First-principles data

hydroxylated α-cristobalite SiO2(101) (single silanols, 4.9 OH/nm²), surface O atom (bonded to Si, and to Hf of the adsorbate; 0.2 Å above the adsorbate-free surface's top heavy atom) beside the adsorbed product of the step O-Hf(MeCp)2(OMe)* + H → O-Hf(MeCp)2* + MeOH (earlier: Hf(MeCp)2Me(OMe) binds at O-H and loses Me as CH4), coverage 0.61 per nm² by r2SCAN ΔSCF on r2SCAN+rVV10 geometries (remark: its lab check passed, but had no case like this; the product may have lower forms) -> O 1s XPS peak position on a binding-energy scale zeroed at the adsorbate-free surface's vacuum level and calibrated with one measured line 536.38 eV, O 1s BE shift from the substrate signal -1.60 eV, initial-state O 1s chemical shift referenced to the substrate signal -0.87 eV, final-state contribution to the O 1s core-level shift relative to the substrate peak -0.73 eV
hydroxylated α-Al2O3(0001) surface with 15.3 bridging OH groups per nm², surface O atom (bonded to H and 2 Al, and to Al of the adsorbate; donating 2 H bonds to O; level with the adsorbate-free surface's top heavy atom; one of 2 alike) beside the adsorbed product of the step O-AlMe(OiPr)* + H2O → O-Al(OH)(OiPr)* + CH4 (earlier: AlMe2(OiPr) monomer binds at O-H and loses Me as CH4), coverage 0.73 per nm² by HSE06 ΔSCF on r2SCAN+rVV10 geometries (remark: its lab check passed, but had no case like this; the product may have lower forms) -> O 1s XPS peak position on a binding-energy scale zeroed at the adsorbate-free surface's vacuum level and calibrated with one measured line 535.87 eV, O 1s BE shift from the substrate signal 1.71 eV